DFT results

compound, symmetry, system, functional, remark, result, experiment
tetragonal CrB, I41/amd, -, PBEsol, -, theoretical E_gap 0.00 eV, "CrB (orthorhombic, Bf type, Cmcm): band gap 0 eV (metallic, no gap)"
CdPbZr6, P4/mmm, 1 + 1 superlattice, MS1, doubtful: it includes the strain energy of another functional's geometry, formation energy from the elements -0.19 eV per atom, -
Y2Ir3Ga, R-3m, -, PBEsol, -, volume per atom 17.5 A^3/atom, -
Ca2La2Zn2Al, R-3m, 2 + 2 superlattice, TM, doubtful: it includes the strain energy of another functional's geometry, formation energy from the elements -0.07 eV per atom, -
NbAsP, Cm, -, PET-OMAD-S (machine-learned potential), -, bulk modulus B 134 GPa, -
Al2SeSCl2, Pm, -, evGW0@r²SCAN, -, theoretical E_gap 5.90 eV, -
In2Ga2AsPSb2, P2, 1 + 1 superlattice, SevenNet-0 (machine-learned potential), -, bulk modulus B 44 GPa, -
RbKAgP, Ama2, -, PBEsol, -, volume per atom 28.9 A^3/atom, -
MnCoFe6Pd2Ni2, Pm, 1 + 1 superlattice, AM05, doubtful, density of states within about 0.4 eV of the Fermi energy 1.004 states/eV per atom; degree of spin polarisation around E_F -25.11 %; highest spin moment of any atom 2.632 μ_B, -
HfGa2, P6/mmm, -, TM, -, density of states within about 0.4 eV of the Fermi energy 0.211 states/eV per atom, -
TiRh2, C2/m, -, r²SCAN+SOC, -, theoretical E_gap 0.00 eV, -
HfV3, P4/nmm, -, r2SCAN, -, density of states within about 0.4 eV of the Fermi energy 1.467 states/eV per atom, -
LaScZr2P4, P2/m, 1 + 1 superlattice, HSE06, doubtful: it includes the strain energy of another functional's geometry, formation energy from the elements -1.58 eV per atom, -
MgSnSb2, I-42d, -, r2SCAN, -, formation energy from the elements -0.22 eV per atom, -
Co2ZrSi2, I4/mmm, -, PBEsol, -, volume per atom 13.2 A^3/atom, -
In2S, Cmcm, -, r2SCAN, -, theoretical E_gap 0.00 eV, -